DFT results

the reaction Ru(dmpd)* + O* → Ru(CH3C(CH)CHC(CH2)CH3)* + OH* on Ru(10-15), dmpd: 2,4-dimethylpentadienyl by optB88-vdW//rev-vdW-DF2 (remark: the same calculation in rev-vdW-DF2 missed its lab check) => activation energy Ea (reference: reactants adsorbed separately) 1.82 eV
the reaction CH3CH2OH* + F* → CH3CH2O* + HF* on Mo(110) precovered with 10.7 F per nm², 1.12 nm² cell by r²SCAN+rVV10//rev-vdW-DF2 (remark: the same calculation in rev-vdW-DF2 missed its lab check on clean surfaces' barriers; the layer rearranges into a higher form than its reference, and a lower one may exist; the layer has a lower arrangement that the search missed) => activation energy Ea (reference: reactants adsorbed separately) 0.85 eV
cyclo[CCH(O)CHCH2CHCH](ads) + O(ads) → cyclo[CCH(O)CHCHCHCH](ads) + OH(ads) on Ir(211) by optB88-vdW//rev-vdW-DF2 (remark: the same calculation in rev-vdW-DF2 missed its lab check) => activation energy Ea (reference: reactants adsorbed separately) 1.38 eV
reaction of Rh(acac)2* with H* to form Rh(acac)* and Hacac* on the Rh(211) surface, Hacac: acetylacetone (enol), acac: acetylacetonate by r²SCAN+rVV10//rev-vdW-DF2 (remark: the same calculation in rev-vdW-DF2 missed its lab check; only an estimate, as no saddle converged; the slab's lower magnetic state isn't used) => activation energy Ea (reference: reactants adsorbed separately) 1.85 eV